When the reaction O-H* + AlMe2(OiPr) → O-AlMe(OiPr)* + CH4 (AlMe2(OiPr) = isopropoxodimethylaluminium) at a full inhibitor layer of bis(dimethylamino)dimethylsilane (bound by SiMe2(NMe2)2 + H* → SiC4H12N* + C2H7N; 2.1 per nm²) on amorphous SiO2 with 4.1 OH per nm² (1.45 nm² cell, gas at 10 Pa) is calculated with transition-state theory on optB88-vdW//r²SCAN+rVV10 (remark: not checked against measurements; one patch of a glass that a learned potential made; the slab has a lower form; with estimated vibrations), the log10 of the forward rate constant from the adsorbed state (s⁻¹) at 250 °C is 2.3. When CF3CHO* on Ir(111) is calculated with r²SCAN+rVV10//rev-vdW-DF2 (remark: the same calculation in rev-vdW-DF2 missed its lab check on binding energies), the G_ads (harmonic), 10 Pa, 200 °C is -0.07 eV, the G_ads (harmonic), 10 Pa, 300 °C is 0.22 eV and the G_ads (harmonic), 10 Pa, 400 °C is 0.50 eV. When MnP-type CoP is calculated with rev-vdW-DF2, the nearest-neighbour Co-Co distance is 2.598 Å, the minimum Co-P distance is 2.192 Å and the nearest-neighbour P-P distance is 2.706 Å. We ran RPBE on rescaled r²SCAN geometries on an isolated 0.56 nm thick (001) slab of NiSi [No. 62] ([100] transport at 300 K, 8 atomic layers, two Si-terminated surfaces with an as-cut outer Si–Ni interlayer distance of 0.59 Å) (remark: not checked against measurements; a slightly lower magnetic state may exist) and found that its ballistic conductance per unit width at E − EF = -0.2 eV is 3.84 G₀/nm, its ballistic conductance per unit width at E − EF = -0.1 eV is 4.39 G₀/nm, its ballistic conductance per unit width at E − EF = +0.1 eV is 5.37 G₀/nm and its ballistic conductance per unit width at E − EF = +0.2 eV is 5.80 G₀/nm. We ran harmonic transition-state theory on rev-vdW-DF2 on dissociation of adsorbed O2 into 2 adsorbed O atoms on Rh(111) at an O precoverage of 11.9 nm⁻² (supercell area of 1.01 nm²) (remark: this method missed its lab check on clean surfaces' barriers; any barrier to entering the layer is left out) and found that its log10 of the reactive sticking probability at 300 °C, assuming no blocking by the layer is -4.6. When an In atom (bonded to 4 O and 1 H; to 4 O without the defect; 2.02 Å from the defect) at an O vacancy holding one H (charge +1; as H on metal; the missing O was bonded to 2 In and 2 Zn; nearest metals Zn at 1.9 Å, In at 2.0 Å, In at 2.2 Å, Zn at 2.4 Å and Zn at 3.0 Å) in amorphous phase of In-Ga-Zn-O with 5:1:6 cation stoichiometry is calculated with LAK on r²SCAN geometries (remark: such values missed their lab check, which had only other elements; a learned potential made the glass), the indium-115 quadrupolar coupling C_Q is 203 MHz. We ran HISS on the +2 charge state of the peroxide created when holes self-trap in amorphous 2:1:3 In-Ga-Zn oxide (within a few Å of an O site at EV, original bond distances 1.93/1.95/2.00 Å (Zn–O) and 2.52 Å (In–O)) (remark: a learned potential made the glass; not checked against measurements, and a related check on crystals missed; one site in one model) and found that its (+2/0) transition level below the conduction band is 1.81 eV and its (+2/0) transition level above the valence band is 1.26 eV. When an inhibitor layer of p-toluidine (bound by toluidine → C7H8N* + ½ H2) on pristine Mo(110) (surface cell area 1.54 nm²) is calculated with rev-vdW-DF2//r²SCAN+rVV10 (remark: r2SCAN+rVV10 missed its lab check on layers' densities and losses), the saturation uptake per unit area, until sites run out or further molecules gain over 2.0 eV less than the first is 2.0 molecules per nm². We ran r²SCAN+rVV10 on an unsupported (001) nanosheet comprising 2 cationic layers of t-HfO2 (P42/nmc) (indexed with a = 3.6 Å, b = 3.6 Å, c = 5.2 Å, coverage of 2 H2O per 25 Å² on each surface) (remark: not checked against measurements; the film left that phase as it relaxed, and what it became depends on the search; sensitive to the arrangement of H; the k-mesh can miss a band edge) and found that its ionisation potential averaged over the two faces is 5.64 eV, its EA (average of both surfaces) is 0.74 eV and its theoretical energy gap (counting any surface states) is 4.90 eV. We ran r²SCAN-D4//PBE0-D3(BJ) on the gas-phase reaction BiMe2(SH) → BiMe2 + SH (remark: not checked against measurements) and found that its bond dissociation enthalpy, ΔH_298 is 244.3 kJ/mol. When tetrakis(ethylmethylamido)hafnium adsorbed on amorphous Si2N2O functionalized with NH2 at 1.7/nm², OH at 3.4/nm² and NH at 3.4/nm² (surface cell area 1.18 nm²) is calculated with r²SCAN+rVV10 (remark: crowded by its periodic images; one patch of a glass that a learned potential made; the slab has a lower form), the shortest distance from the molecule's N to the surface's H is 1.64 Å, the maximum adsorption-induced Hf–N bond stretching in the molecule is 3 % and the Bader charge of the adsorbate is 0.13 e. We ran rev-vdW-DF2//r²SCAN+rVV10 on the reaction Si2Cl6 → Si2Cl5* + Cl* at a full inhibitor layer of (dimethylamino)trimethylsilane (bound by SiMe3(NMe2) → SiC5H14N* + ½ H2; 2.0 per nm²) on pristine W(110) (surface cell area 1.48 nm²) (remark: not checked against measurements; other bonds change too; the inhibitors move aside, over an unknown barrier) and found that its energy change of reaction from isolated reactants to adsorbed products is -3.10 eV. When the gas-phase ion-pair formation e⁻ + Ni(CO)3(N2) → Ni(CO)2(N2)⁻ + CO⁺ + e⁻ is calculated with PBE0-D3(BJ)//ωB97X-D3(BJ) (remark: not checked against measurements; the double hybrid and the other functionals disagree), the thermochemical threshold at 0 K is 14.11 eV. We ran r²SCAN+rVV10 on wurtzite Al0.67Sc0.33N with 2.08% Y on the cation sublattice (stress-free, one Al31Sc16YN48 SQS, homogeneous ferroelectric reversal along the path through the layered-hexagonal nonpolar reference) (remark: this method missed its lab check; real films switch at far lower fields) and found that its intrinsic coercive field from max. dE/dP along the path, forward switching is 12.5 MV/cm and its intrinsic coercive field from max. dE/dP along the path, backward switching is 12.8 MV/cm. When tetrakis(dimethylamido)zirconium adsorbed on a full inhibitor layer of bis(dimethylamino)dimethylsilane (bound by SiMe2(NMe2)2 + H* → SiC4H12N* + C2H7N; 2.3 per nm²) on hydroxylated (-111) surface of monoclinic ZrO2, with 4.5 bridging OH groups per nm² (10 Pa gas pressure, 1.33 nm² cell) is calculated with transition-state theory on ωB97M-V//r²SCAN+rVV10 (remark: not checked against measurements; the reference layer relaxed to a lower form; with estimated vibrations), the log10 θ_mol,eq (fractional, non-reactive) at 250 °C is -9.2. We ran r²SCAN+rVV10//rev-vdW-DF2 on the reaction SiH2I* → SiHI* + H* on Ru/Si-terminated CsCl-type RuSi(110) (remark: the same calculation in rev-vdW-DF2 missed its lab check) and found that its energy barrier for the surface reaction from the adsorbed initial state is 0.80 eV.